| formula | theory | remark | result |
|---|---|---|---|
| tetragonal Sn(110) deposited on hexagonal GaN(10-10) | r²SCAN+rVV10 | this method failed a lab check: work of separation | work of separation 1.42 J/m² |
| MoSeS/PdSe2 heterobilayer | r²SCAN+rVV10 | - | binding energy 16.02 meV/Å²; spacing 3.271 Å; interface dipole 0.063 eV |
| ZrB2 on 4H-SiC(000-1) | r²SCAN with HSE06 band edges | this method failed its lab check | electron barrier 0.54 eV; hole barrier 2.59 eV |
| hexagonal Ru(0001) deposited on orthorhombic RuGa2(001) | r²SCAN+rVV10 | this method failed a lab check: work of separation | work of separation 4.82 J/m² |
| Fm-3m Ag(111) on R-3m YOF(0001) | r²SCAN+rVV10 with HSE06 band edges | this method failed a lab check: a barrier's change between two metals on one substrate | electron barrier 3.08 eV; hole barrier 3.58 eV |
| tetragonal ZrO2(001) deposited on tetragonal TiAl(110) | r²SCAN+rVV10 | this method missed its lab check | static permittivity of the film's bulk crystal along the normal 18.1; electronic permittivity of the film's bulk crystal along the normal 4.73 |
| I41/amd TbPO4(100) on I41/amd HfSiO4(100) | r²SCAN+rVV10 | - | work of separation 2.23 J/m²; shortest distance across 2.20 Å; interface dipole -0.46 eV |
| Au contact on In2AsP(110) | r2SCAN | - | interface energy 0.50 J/m² |
| Nb on amorphous HfSiO4 | r2SCAN | a learned potential made the glass; this method failed a lab check: effective work function on HfO₂ | effective work function 4.014 eV |
| LaPb3 on Ge(110) | r2SCAN | - | interface energy 0.35 J/m² |
| Li(110) on Mo-ended Mo3Si(001) (A15 structure) | r²SCAN+rVV10 | - | work of separation 2.24 J/m²; work of adhesion (at most twice the metal's surface energy) 1.10 J/m²; contact angle 0 degrees; spacing 1.33 Å |
| CoSi2 contact on AlP(110) | r²SCAN with HSE06 band edges | this method failed a lab check: a barrier's change between two contacts on one III–V crystal; this method failed a lab check: a barrier's change between two nitrides or other such compounds on Si or Ge | electron barrier 0.83 eV; hole barrier 1.42 eV |